Calculated properties

a freestanding (111)-oriented monoclinic HfO2 (P21/c) thin film with a thickness of 8 cation layers (in-plane lattice relaxed, with areas as cut, bare) was studied in one-shot HSE06 on r²SCAN+rVV10 orbitals and geometries (remark: this method missed its lab check; the k-mesh can miss a band edge), where its ionisation energy (from the bulk band edge, mean of both faces) equals 8.11 eV.
an unsupported (210) nanosheet comprising 5 cationic layers of antipolar Pbca-ZrO2 (indexed on a 10.1 × 5.3 × 5.1 Å cell, bare) was studied in r²SCAN+rVV10 (remark: the same calculation in HSE06 missed its lab check; the k-mesh can miss a band edge), where its ionisation energy (from the bulk band edge, face with the higher vacuum level) equals 6.37 eV and its ionisation energy (from the bulk band edge, face with the lower vacuum level) equals 6.26 eV.
a freestanding (011)-oriented monoclinic Hf0.5Zr0.5O2 (P21/c) thin film with a thickness of 8 cation layers (Hf and Zr in alternate planes, at +1.5% biaxial strain, bare) was studied in r²SCAN+rVV10 (remark: the same calculation in HSE06 missed its lab check; the k-mesh can miss a band edge), where its ionisation energy (from the bulk band edge, face with the higher vacuum level) equals 6.22 eV and its ionisation energy (from the bulk band edge, face with the lower vacuum level) equals 6.18 eV.
Within one-shot HSE06 on r²SCAN+rVV10 orbitals and geometries, free-standing rs-MgO(110) (bulk space group Fm-3m, thickness of 10 cation layers) (2×2 cell, with 5 H2O taken up on each face per 50 Å² cell) (remark: this method missed its lab check; some molecules are loosely bound and turn easily; sensitive to the arrangement of H; the k-mesh can miss a band edge) is found to have an ionisation energy (from the bulk band edge, mean of both faces) of 7.49 eV.